Simulation summary

When AlFe3Ni4 in I4/mmm is calculated with r2SCAN, the lightness in the CIE L*a*b* color space is 82, the color coordinate a* is -1, the colour coordinate b* is -1 and the C*ab is 1.

We ran r2SCAN on Ag4AlCa2Zn3 in P-4m2 and found that its lightness in the CIE L*a*b* color space is 93, its color coordinate a* is -1, its colour coordinate b* is 5 and its C*ab is 5.

When Al28Ti in I-43m is calculated with r2SCAN, the lightness in the CIE L*a*b* color space is 95, the color coordinate a* is 0.00, the colour coordinate b* is -1 and the C*ab is 1.

We ran r2SCAN on Al3NdNi2 in P6/mmm and found that its lightness in the CIE L*a*b* color space is 73, its color coordinate a* is 1, its colour coordinate b* is -5 and its C*ab is 5.

We ran r2SCAN on As2PZr3 in Immm and found that its lightness in the CIE L*a*b* color space is 70, its color coordinate a* is 0.00, its colour coordinate b* is -2 and its C*ab is 2.

We ran r2SCAN on AgRh2Zr3 in P4/mmm and found that its lightness in the CIE L*a*b* color space is 76, its color coordinate a* is 9, its colour coordinate b* is 22 and its C*ab is 23.

We ran r2SCAN on Al2AuPd6 in C2/m and found that its lightness in the CIE L*a*b* color space is 82, its color coordinate a* is -1, its colour coordinate b* is 4 and its C*ab is 4.

We ran r2SCAN on In4Ni in Im-3m and found that its lightness in the CIE L*a*b* color space is 85, its color coordinate a* is 3, its colour coordinate b* is -1 and its C*ab is 3.

We ran r2SCAN on GeNb2SiV2 in P4mm and found that its lightness in the CIE L*a*b* color space is 79, its color coordinate a* is -2, its colour coordinate b* is 2 and its C*ab is 2.

We ran r2SCAN+rVV10 on AsBi4Y5 in I4/mmm and found that its lightness in the CIE L*a*b* color space is 70, its color coordinate a* is -1, its colour coordinate b* is 1 and its C*ab is 2.

When N3OSn4Ti8 in P-3m1 is calculated with r2SCAN, the lightness in the CIE L*a*b* color space is 79, the color coordinate a* is -4, the colour coordinate b* is 6 and the C*ab is 7.

When BaPtZn2 in R3m is calculated with r2SCAN, the lightness in the CIE L*a*b* color space is 81, the color coordinate a* is -4, the colour coordinate b* is 15 and the C*ab is 15.